Au$_2$Nb$_3$ (I4/mmm), As atom occupying an Au lattice site, substitution level 1/10 by SCAN (remark: doubtful: it includes the strain energy of another functional's geometry) → substitution energy E$_{sub}$ 0.30 eV
Zr2Fe2In (P4/mbm), Ti substituting for Zr, 1 in 12 by MS-PBEl (remark: doubtful: it includes the strain energy of another functional's geometry) → substitution energy E$_{sub}$ 0.30 eV
TaBiBa$_2$O$_6$ (R$\bar{3}$), Pd atom occupying a Bi lattice site, substitution level 1/4 by LDA (remark: doubtful: it includes the strain energy of another functional's geometry) → substitution energy E$_{sub}$ 2.51 eV
Sc5Co2Te (Fmmm), Ta substituting for Sc (4-fold site), 1 in 20 by r2SCAN → substitution energy E$_{sub}$ 0.20 eV
NiTa2O6 (P42/mnm), Sc substituting for Ta, 1 in 8 by HSE06 (remark: doubtful: it includes the strain energy of another functional's geometry) → substitution energy E$_{sub}$ 3.23 eV
chalcopyrite silver indium telluride, Sc atom occupying an Ag lattice site, substitution level 1/8 by HSE06 → substitution energy E$_{sub}$ -0.10 eV
alpha-nickel molybdate, Be atom occupying a Ni lattice site (site 1 of 2), substitution level 1/4 by HSE06 (remark: doubtful: it includes the strain energy of another functional's geometry) → substitution energy E$_{sub}$ -1.64 eV
Si$_5$GeSn$_4$ (C2), Pb atom occupying a Si lattice site (site 5 of 5), substitution level 1/15 by AM05 (remark: doubtful: it includes the strain energy of another functional's geometry) → substitution energy E$_{sub}$ 0.49 eV
Zr2TiS2Se4 (P3m1), Ta substituting for Zr (next to 6 Se), 1 in 8 by optB88-vdW (remark: doubtful: it includes the strain energy of another functional's geometry) → substitution energy E$_{sub}$ 1.69 eV
2H-tin(IV) sulfide (P$\bar{3}$m1), Bi atom occupying a Sn lattice site, substitution level 1/9 by rev-vdW-DF2 → substitution energy E$_{sub}$ 1.26 eV
Al$_2$Ni$_9$Mo (P4/mmm), Fe atom occupying a Ni lattice site (site 3 of 4), substitution level 1/36 by PBEsol → substitution energy E$_{sub}$ 0.76 eV
beta-niobium subcarbide, Ti atom occupying a Nb lattice site, substitution level 1/18 by PET-OMat-S (machine-learned potential) → substitution energy E$_{sub}$ -0.36 eV
Hg$_3$Cd$_4$Te$_7$ (C2), S atom occupying a Te lattice site (site 5 of 7), substitution level 1/14 by PBEsol → substitution energy E$_{sub}$ -0.33 eV
Ga$_6$CoLa (P4/mmm), In atom occupying a Ga lattice site (next to 2 Co and 3 Ga), substitution level 1/24 by r²SCAN+SOC (remark: doubtful: it includes the strain energy of another functional's geometry) → substitution energy E$_{sub}$ 0.42 eV
ZrPtIn (F-43m), Ni substituting for Pt, 1 in 8 by LDA (remark: doubtful: it includes the strain energy of another functional's geometry) → substitution energy E$_{sub}$ 1.10 eV
Cu$_2$SrO$_3$ (Cmmm), Zn atom occupying a Cu lattice site, substitution level 1/12 by HSE06 → substitution energy E$_{sub}$ -1.31 eV
6R-CaSi2 (R-3m), Sc substituting for Ca, 1 in 8 by r2SCAN → substitution energy E$_{sub}$ 0.37 eV
Ag$_2$GeS$_3$ (Cmc2$_1$), Se atom occupying a S lattice site (next to 1 Ge), substitution level 1/24 by r2SCAN → substitution energy E$_{sub}$ 0.21 eV
In$_8$As$_3$Sb$_5$ (Cm), S atom occupying an As lattice site (site 2 of 3), substitution level 1/9 by PET-OMat-S (machine-learned potential) → substitution energy E$_{sub}$ -0.34 eV
Sc4RhCo2Zn (R-3m), Pt substituting for Rh, 1 in 4 by SevenNet-l3i5 (machine-learned potential) → substitution energy E$_{sub}$ -0.51 eV
CaF2 (Fm-3m), Zr substituting for Ca, 1 in 8 by PBEsol → substitution energy E$_{sub}$ 4.50 eV
K2SCl6 (Fm-3m), O substituting for Cl, 1 in 24 by HSE06 (remark: doubtful: it includes the strain energy of another functional's geometry) → substitution energy E$_{sub}$ -0.20 eV
magnesium tetraboride (Pnma), Ag atom occupying a Mg lattice site, substitution level 1/8 by LDA (remark: doubtful: it includes the strain energy of another functional's geometry) → substitution energy E$_{sub}$ 2.12 eV
AlCuPt$_2$ (P4/mmm), Ge atom occupying a Cu lattice site, substitution level 1/8 by LDA (remark: doubtful: it includes the strain energy of another functional's geometry) → substitution energy E$_{sub}$ 0.42 eV
In$_3$Sc$_4$YN$_8$ (Pm), O atom occupying a N lattice site (site 5 of 8), substitution level 1/16 by MACE-MPA-0+D3(BJ) (machine-learned potential) → substitution energy E$_{sub}$ -3.01 eV
Mo$_3$B$_2$ (P4/mbm), Zn atom occupying a Mo lattice site (6-fold site), substitution level 1/18 by PET-OMat-S (machine-learned potential) → substitution energy E$_{sub}$ 2.09 eV
Co$_3$Ru$_3$Ta$_2$ (P4mm), Pt atom occupying a Co lattice site (next to 4 Co, 4 Ru and 4 Ta), substitution level 1/12 by PBEsol → substitution energy E$_{sub}$ -0.95 eV
Ti$_4$O$_5$ (I4/m), Pb atom occupying a Ti lattice site, substitution level 1/16 by r2SCAN → substitution energy E$_{sub}$ 6.39 eV
1T-hafnium ditelluride (P$\bar{3}$m1), As atom occupying a Te lattice site, substitution level 1/18 by PET-MAD-S 1.6 (machine-learned potential) (remark: doubtful: it includes the strain energy of another functional's geometry) → substitution energy E$_{sub}$ 0.89 eV
Ga$_6$ScLa (P4/mmm), Al atom occupying a Ga lattice site (next to 8 Ga, 2 La and 2 Sc), substitution level 1/24 by r2SCAN (remark: doubtful: the cells may differ in a second way, such as a distortion that only some of them made, so their differences needn't come from the stated change) → substitution energy E$_{sub}$ 0.06 eV
HfMoSb4 (Cm), Bi substituting for Sb (next to 3 Hf and 2 Mo), 1 in 32 by HSE06 → substitution energy E$_{sub}$ 0.60 eV
HfAsO$_4$F (C2/m), Cl atom occupying an O lattice site (site 1 of 3), substitution level 1/16 by HSE06 → substitution energy E$_{sub}$ 3.21 eV